Computed values

Calculations on the reaction Ti(N(CH3)2)2Cl2* + SiH3* → Ti(N(CH3)2)2Cl* + SiH3Cl* on Si-terminated C49-TiSi2(021) (axes a < c < b) with rev-vdW-DF2 (remark: this method missed its lab check) yield a barrier height from the separately adsorbed reactants of 1.06 eV. Calculations on the reaction Ir(CH2CHCHCH2)(Cp)* + O* → Ir(cyclo[CCHCHCHCH])(CH2CHCHCH2)* + OH* on Ir(211) precovered with 7.7 O per nm² (lateral cell area: 1.82 nm²) with RPBE//rev-vdW-DF2 yield a barrier height from the separately adsorbed reactants of 1.10 eV. With optB88-vdW//rev-vdW-DF2, we obtain for the reaction Mo(C6H6)2* + O* → Mo(C6H6)* + cyclo[CH(O)CHCHCHCHCH]* on Mo(321) (remark: the same calculation in rev-vdW-DF2 missed its lab check; an adsorbate's ring lies on the surface, and has nearly left its metal; the barrier may be far too high, as the path may not begin at the reactant's lowest pose; only an estimate, as no saddle converged) a barrier height from the separately adsorbed reactants of 2.48 eV. Calculations on the step NH* + O* → OH* + N* on the (100) facet of Rh with optB88-vdW//rev-vdW-DF2 (remark: the same calculation in rev-vdW-DF2 missed its lab check) yield a barrier height from the separately adsorbed reactants of 1.07 eV. Calculations on acac(ads) + H2O2(ads) → Hacac(ads) + OOH(ads) on Co(0001) (Hacac: acetylacetone (enol), acac: acetylacetonate) with rev-vdW-DF2 (remark: this method missed its lab check; only an estimate, as no saddle converged; a reactant or product has no intact minimum; further bonds break past the saddle) yield a barrier height from the separately adsorbed reactants of 0.62 eV. Calculations on CH3N(C)CH2CH(CH3)O* + O* -> CH3N(C)CH2C(CH3)O* + OH* on Ni (111) with optB88-vdW//rev-vdW-DF2 (remark: the same calculation in rev-vdW-DF2 missed its lab check) yield a barrier height from the separately adsorbed reactants of 1.67 eV. Calculations on the Ti(CH3)Cl3* + Al* -> Ti(CH3)Cl2* + AlCl* step on the Al-terminated Al3Ti(110) slab with optB88-vdW//rev-vdW-DF2 (remark: the same calculation in rev-vdW-DF2 missed its lab check) yield a barrier height from the separately adsorbed reactants of 0.73 eV. With rev-vdW-DF2, we obtain for the surface reaction Ta(CH3O)3(NH2)(ads) + H(ads) → Ta(CH3O)2(NH2)(ads) + CH3OH(ads) on N-terminated ε-TaN(10-11) (remark: this method missed its lab check; a much lower path may exist; only an estimate, as no saddle converged) a barrier height from the separately adsorbed reactants of 2.26 eV.